DFT results

Q: What does a search for surface states (r2SCAN) give for Al₂Mg₃BaGe₂O₁₀Cl₂ [No. 5]?
A: The calculated reach of filled surface states into the gap is 0.01 eV.

Q: What does revTPSS give for TaTi₆MgN₈ [No. 225]?
A: The formation energy is -1.65 eV/atom.